monoclinic HfO2 (P21/c), Cr on Hf's site, net spin 1 μB at charge +1 and 2 μB at charge 0 by DFT (r2SCAN) -> offset ΔQ of the potential energy curve minima for charge states +1 and 0 2.71 amu^½ Å, largest shift in atomic position between the relaxed +1 and 0 charge states 0.18 Å
quartz (silica) (P3_221), interstitial Au (Au_i), net spin 1 μB at charge 0 and 0 μB at charge -1, in a metastable form at charge -1 by DFT (r2SCAN) (remark: one charge is never the lowest (negative U)) -> offset ΔQ of the potential energy curve minima for charge states 0 and -1 2.56 amu^½ Å, largest shift in atomic position between the relaxed 0 and -1 charge states 0.23 Å
4H-SiC (P63mc), B on C's site, on the quasi-cubic site of C, net spin 2 μB at charge +1 and 1 μB at charge 0 by HISS -> offset ΔQ of the potential energy curve minima for charge states +1 and 0 0.84 amu^½ Å, largest shift in atomic position between the relaxed +1 and 0 charge states 0.09 Å
beta-Si3N4 (P63/m), vacancy of N, on the N site with 3 Si neighbours at a mean 1.73 Å, net spin 0 μB at charge +3 and 1 μB at charge +2 by HISS (remark: one charge is never the lowest (negative U)) -> offset ΔQ of the potential energy curve minima for charge states +3 and +2 3.69 amu^½ Å, largest shift in atomic position between the relaxed +3 and +2 charge states 0.45 Å
α-aluminum oxide, Al-site Ca (CaAl), net spin 2 μB at charge +1 and 1 μB at charge 0 by DFT (r2SCAN) -> offset ΔQ of the potential energy curve minima for charge states +1 and 0 1.09 amu^½ Å, largest shift in atomic position between the relaxed +1 and 0 charge states 0.10 Å
diamond cubic silicon (Fd-3m), defect pair of a substitutional As atom and a vacancy (AsSi–VSi), net spin 0 μB at charge +1 and 1 μB at charge 0 by DD-r2SCAN -> offset ΔQ of the potential energy curve minima for charge states +1 and 0 3.72 amu^½ Å, largest shift in atomic position between the relaxed +1 and 0 charge states 0.36 Å
hexagonal gallium nitride, Ga-site Pd (PdGa), net spin 2 μB at charge +1 and 3 μB at charge 0 by HISS -> offset ΔQ of the potential energy curve minima for charge states +1 and 0 1.30 amu^½ Å, largest shift in atomic position between the relaxed +1 and 0 charge states 0.16 Å
zinc-blende InP (F-43m), Au on In's site, net spin 3 μB at charge +1 and 2 μB at charge 0 by DFT (r2SCAN) (remark: the spin is unsure; one charge would lose its carrier to a band) -> offset ΔQ of the potential energy curve minima for charge states +1 and 0 2.82 amu^½ Å, largest shift in atomic position between the relaxed +1 and 0 charge states 0.12 Å
IGZO (P2/m), Ga-site Re (ReGa), with its cations ordered, net spin 0 μB at charge +4 and 1 μB at charge +3 by hybrid DFT (HSE06) -> offset ΔQ of the potential energy curve minima for charge states +4 and +3 2.60 amu^½ Å, largest shift in atomic position between the relaxed +4 and +3 charge states 0.12 Å
diamond-cubic germanium, substitutional Ru atom (RuGe), net spin 0 μB at charge 0 and 1 μB at charge -1 by DFT (r2SCAN) (remark: one charge would lose its carrier to a band; depends on the cell's size) -> offset ΔQ of the potential energy curve minima for charge states 0 and -1 0.54 amu^½ Å, largest shift in atomic position between the relaxed 0 and -1 charge states 0.01 Å
c-indium(III) oxide, missing In atom (VIn), on the In site with 6 O neighbours at a mean 2.19 Å, net spin 2 μB at charge +1 and 1 μB at charge 0 by HISS (remark: the same atoms are lower as another defect) -> offset ΔQ of the potential energy curve minima for charge states +1 and 0 3.10 amu^½ Å, largest shift in atomic position between the relaxed +1 and 0 charge states 0.17 Å
wurtzite aluminum nitride (P6_3mc), interstitial H (H_i), net spin 1 μB at charge 0 and 0 μB at charge -1 by hybrid DFT (HSE06) (remark: one charge is never the lowest (negative U)) -> offset ΔQ of the potential energy curve minima for charge states 0 and -1 1.51 amu^½ Å, largest shift in atomic position between the relaxed 0 and -1 charge states 0.22 Å
zinc-blende SiGe, interstitial B (B_i), an ordered alloy, net spin 1 μB at charge 0 and 0 μB at charge -1, in a metastable form at charge 0 by DD-r2SCAN (remark: one charge is never the lowest (negative U)) -> offset ΔQ of the potential energy curve minima for charge states 0 and -1 4.45 amu^½ Å, largest shift in atomic position between the relaxed 0 and -1 charge states 0.47 Å
zinc-blende gallium arsenide (F-43m), As-on-Ga antisite (AsGa), net spin 0 μB at charge +2 and 1 μB at charge +1 by HISS -> offset ΔQ of the potential energy curve minima for charge states +2 and +1 1.81 amu^½ Å, largest shift in atomic position between the relaxed +2 and +1 charge states 0.08 Å
magnesium oxide (Fm-3m), O-site P (PO), net spin 1 μB at charge +4 and 0 μB at charge +3 by HISS (remark: it has rearranged away from the named sites; one charge is never the lowest (negative U); an unsure charge correction) -> offset ΔQ of the potential energy curve minima for charge states +4 and +3 1.45 amu^½ Å, largest shift in atomic position between the relaxed +4 and +3 charge states 0.15 Å
interstitial H near the a-Al2O3/a-InGa3Zn2O8 interface, 1.4 Å into the amorphous InGa3Zn2O8 from interface 2, bonded to 1 O at charge +1, bonded to 2 Ga at charge -1 by hybrid DFT (HSE06) (remark: one site in one model; one charge is only metastable; this method missed its lab check; includes rebonding) -> total mass-weighted displacement, +1/0 8.8 amu^½ Å